| Compound | Space group | Case | Method | Interatomic distance d_N–O from the defect N, averaged over 2 adjacent O atoms [Å] |
|---|---|---|---|---|
| monoclinic ZrO2 | P21/c | N on O's site next to Y on Zr's site, charge +3, at a 3-fold site of O, C1 symmetry | HSE06 at r2SCAN's lattice | 1.343 |